| Formula | Space group | Case | Theory | Remark | Result |
|---|---|---|---|---|---|
| orthorhombic Sc₆ZnCd₄Si | Amm2 | - | N12 | doubtful: it includes the strain energy of another functional's geometry | formation enthalpy -0.3 eV per atom |
| CsHg2GaSe4 | I222 | - | GGA-PBEsol | - | aggregate shear-wave velocity VS 1.214 km s⁻¹; θD from the mean sound velocity 127.5 K |
| tetragonal AgBi₃Te₄ | I4/mmm | - | OFR2 | - | N(E) within ~0.4 eV of EF 0.509 states/eV per atom |
| orthorhombic ordered Sn₀.₅Ge₀.₂₅Si₀.₂₅ | Ama2 | (010)-oriented surface, 12.1 Å film, hydrogen-capped | SG4 | - | electron affinity (EA) 4.1 eV |